Calculated properties

| crystal | symmetry | case | method | remark | result |
|---|---|---|---|---|---|
| tetragonal La₈IrPt₅ | I4̄, No. 82 | neutral antisite Ir on the Pt sublattice (site 2 of 2), 28-atom cell, from the pure elements | hybrid DFT (HSE06) | doubtful: it includes the strain energy of another functional's geometry | formation energy 0.73 eV |
| LaCrF6 | Fm-3m | - | PBEsol+DMFT | - | maximum PM-phase persistent d-shell moment 2.931 Bohr magnetons; largest equal-time local magnetic moment of any d shell 3.014 Bohr magnetons |
| trigonal ZrTa₃V₈ | P3m1, No. 156 | neutral vacant vanadium site (site 1 of 4), 36-atom cell | hybrid DFT (HSE06) | - | electronic DOS in a window of about ±0.4 eV centered on the Fermi energy 0.920 states/eV per atom |
| LaAg₄Al₂ | - | film with its surfaces parallel to the (100) planes, about 10 Å thick (on the ordered crystal's own axes), with Cu for the outermost Ag | HSEsol | - | E_vac − EF 3.81 eV |
| trigonal NaAgMnTe₂ | P3m1, No. 156 | - | TASK | not the ground state | maximum atom-resolved spin moment 4.538 Bohr magnetons |
| PtNiAl₂ | - | film with its surfaces parallel to the (110) planes, about 8 Å thick, with Ti for the outermost Al | hybrid DFT (HSE06) | - | E_vac − EF 4.14 eV |
| tetragonal MgTl₂SiSe₄ | I4̄2m, No. 121 | - | hybrid DFT (HSE06) | - | formation energy per atom -0.75 eV per atom |
| cubic Ca₆NbO₈ | Fm3̄m, No. 225 | neutral interstitial O, 30-atom cell, from the pure elements | DFT (r2SCAN) | - | formation energy -2.97 eV |
| tetragonal MnNiN₂ | I4̄2d, No. 122 | Fe incorporated on the Ni sublattice, 1 in 8 | optB88-vdW | doubtful: it includes the strain energy of another functional's geometry | substitution energy -0.76 eV |
| trigonal Mg₂Zn₄SSe₅ | P3m1, No. 156 | - | SevenNet-l3i5 (machine-learned potential) | - | single-crystal elastic constant C44 14.27 GPa; Poisson's ratio (Hill) 0.346 |
| Mo2CrWMn2Al2 | P-4m2 | - | SevenNet-0 (machine-learned potential) | - | energy of mixing ΔE_mix (reference states: MoCrMnAl and MoWMnAl, both in space group F4̄3m) -0.734 meV per atom |
| tetragonal W₂B | I4/mcm, No. 140 | - | BEEF-vdW | - | electronic DOS in a window of about ±0.4 eV centered on the Fermi energy 0.542 states/eV per atom |